Simulation summary

HSE06+D3(BJ) run on titanium platinum telluride (TiPtTe₄) (space group P-3m1) finished: density of states within about 0.4 eV of the Fermi level = 0.315 states/eV per atom
GGA-PBEsol run on rubidium bismuth fluoride (RbBiF₆) (space group R-3), neutral interstitial oxygen atom (Oᵢ), pure-element reservoirs, 24-atom supercell finished: defect formation energy = 2.1 eV
PBE0@PBE run on ordered In₀.₅Ga₀.₅Se (space group P3m1) finished: theoretical widest gap near the Fermi level = 1.644 eV, theoretical gap between filled and empty levels = 1.644 eV
GGA-PBEsol run on Ti₅Ru₄Cu intermetallic (space group P4/m), neutral ruthenium monovacancy (VRu), 30-atom supercell finished: density of states within about 0.4 eV of the Fermi level = 0.679 states/eV per atom
HSE run on KHO (space group P2₁/c), cesium substituting for potassium (CsK), sublattice concentration 1/24 finished: lattice constant b = 3.987 Å, mean distance from the doped site to its 9 nearest neighbours = 2.932 Å
r²SCAN run on TaWMoN3 (space group P3), Ru substituting for Mo, 1 in 6 finished: lattice constant a = 5.146 Å, lattice constant c = 2.889 Å, change in volume per atom = 0.380 %
HSE run on Si₂CSn (space group Fmm2), (100)-oriented surface, thickness t = 9.2 Å finished: theoretical smallest direct gap = 1.202 eV
r²SCAN run on BaMo6Te8 (space group R-3) finished: lattice constant a = 10.30 Å, lattice constant c = 13.18 Å
r²SCAN run on fcc Fe (space group Fm-3m), Al substituting for Fe, 1 in 27 finished: lattice constant a = 3.651 Å, mean distance from the doped site to its 12 nearest neighbours = 2.574 Å, change in volume per atom = -0.145 %
GGA-PBEsol run on hafnium niobium carbide (Hf₆NbC₇) (space group R-3m), neutral carbon monovacancy (VC) (site 1 of 4), 42-atom supercell finished: density of states within about 0.4 eV of the Fermi level = 0.194 states/eV per atom
TM run on In7RuSb8 (space group P-4m2), far pair finished: theoretical gap between filled and empty levels = 0.000 eV
rev-vdW-DF2 run on PbCdSe2 (space group P63mc), (10-10) surface, 7.3 Å film (remark: doubtful: it includes the strain energy of another functional's geometry) finished: surface energy = 0.2 J/m²
r²SCAN run on Ti₄Ta₄W₃ intermetallic (space group C2/m), (110)-oriented surface, thickness t = 4.5 Å finished: mean distance to the nearest neighbour = 2.559 Å, distance between the film's outermost nuclei = 3.400 Å, shortest distance between two atoms = 2.528 Å
mBEEF run on Fe6Pt3PdNi2 (space group P4/mmm) finished: density of states within about 0.4 eV of the Fermi level = 0.649 states/eV per atom, spin polarisation near the Fermi level = -53.80 %, largest spin moment on one atom = 3.133 μB
HSE run on AlInAsSb (space group Pmn2₁), (100)-oriented surface, thickness t = 15.1 Å finished: ionization potential = 5.3 eV
GGA-PBEsol run on tantalum phosphide (TaP) (space group I4₁md), (100)-oriented surface, thickness t = 8.3 Å finished: surface energy = 3.1 J/m²
GGA-PBEsol run on AgCuAl2Te4 (space group I-42m), (100) surface, 9.1 Å film finished: ionization potential = 5.0 eV
optPBE-vdW run on strontium copper manganese telluride (SrCuMnTe₃) (space group P2₁/m), (010)-oriented surface, thickness t = 8.3 Å finished: net moment = 0.7 μB per atom
r²SCAN run on yttrium zirconium phosphide (YZrP₂) (space group R-3m), neutral phosphorus interstitial (Pᵢ), 28-atom supercell finished: largest shift of a host atom = 0.221 Å
r²SCAN run on InGa3P3Sb (space group Pmm2), neutral Sb-on-In antisite, 32-atom cell finished: theoretical widest gap near the Fermi level = 0.438 eV, theoretical gap between filled and empty levels = 0.438 eV
r²SCAN run on MoInO4 (space group P21/c) finished: density = 6.306 g/cm³, mean distance to the nearest neighbour = 1.974 Å, lattice constant a = 5.707 Å, lattice constant b = 4.777 Å, lattice constant c = 5.678 Å, β of the conventional cell = 110.8 °
MS0 run on ThNAt (space group P4/nmm), sheet, 1 layer finished: theoretical band gap = 3.0 eV
r²SCAN run on ordered Ga₀.₇₅Al₀.₂₅As (space group P-4m2), selenium substituting for arsenic (SeAs) (next to 2 Al and 2 Ga), sublattice concentration 1/16 (remark: doubtful) finished: substitution energy = 0.6 eV
HSE run on AuAg4, (110) film, about 9 Å thick ({210} on the underlying cubic axes), with Cu for the outermost Ag (remark: doubtful) finished: density of states within about 0.2 eV of the Fermi level = 0.250 states/eV per atom